| formula | system | functional | remark | result |
|---|---|---|---|---|
| a regular Si-Si bond near the interface of SiO2 on Si0.75Ge0.25(001) strained to Si | 1.6 Å into the Si0.75Ge0.25 from interface 1 | DFT (r2SCAN) | one site in one model; one charge is only metastable; the same calculation in HSE06 missed its lab check | transition level above valence band of Si0.75Ge0.25 (+2/+1) -0.55 eV; transition level above valence band of Si0.75Ge0.25 (+2/0) -0.93 eV; transition level above valence band of Si0.75Ge0.25 (+1/0) -1.32 eV |
| As on Si's site with added H near the interface of HfO2/SiO2 on Si0.75Ge0.25(001) strained to Si | 3.1 Å into the Si0.75Ge0.25 from interface 1, the upper (001) face of Si0.75Ge0.25 against SiO2 | HISS | one site in one model; one charge is only metastable; the passivant doesn't stay bonded at the defect; the same calculation in HSE06 missed its lab check | transition level above valence band of Si0.75Ge0.25 (+1/0) -0.03 eV |
| Ni on Si's site near the interface of pseudomorphic Si0.75Ge0.25 on Si(001) | 1.9 Å into the Si from interface 1, at a site bonded to 4 Si | HISS | one site in one model; one charge is only metastable | transition level above valence band of Si0.75Ge0.25 (+2/+1) -0.36 eV; transition level above valence band of Si0.75Ge0.25 (+1/0) -0.11 eV |